DFT results

| crystal | symmetry | method | remark | calculated band gap [eV] |
|---|---|---|---|---|
| RbBa2LaTe4 | P21/m | DFT-HSE06 | - | 1.45 |
| NaAlS2 | C2, no. 5 | r²SCANh | - | 4.18 |
| Cs2BeMn2Te4 | Ibam, no. 72 | DFT-HSE06 | - | 2.88 |
| BaSeS2 | P-421m, no. 113 | DFT-HSE06 | - | 2.26 |
| La2ThSnTe3 | Cc, no. 9 | DFT-HSE06 | - | 0.00 |
| Cs3TlTeS | P-1, no. 2 | optB86b-vdW | - | 1.62 |
| ordered Ba0.5Sr0.5PtO3 | P3m1, no. 156 | DFT-HSE06 | - | 3.59 |
| BeCl2 | Pa-3, no. 205 | r²SCAN0 | - | 9.14 |
| Ba3CoO5 | I4/mcm, no. 140 | r²SCAN+rVV10 | - | 0.76 |
| NaHgAs | P63/mmc, no. 194 | DFT-HSE06 | - | 0.00 |
| delafossite PrCuO2 | - | DFT-HSE06 | 4f levels left out | 3.76 |
| Na4SI2 | I4/mmm, no. 139 | HSEsol | - | 3.49 |
| CaBeSiO4 | I-4, no. 82 | DFT-HSE06 | - | 7.18 |
| InCrF3 | P4/mmm | r²SCAN+U | - | 1.50 |
| Ca6NiZn3 | Immm | DFT-r2SCAN | - | 0.00 |
| CoPO4 | I-4 | r²SCAN+U | - | 1.60 |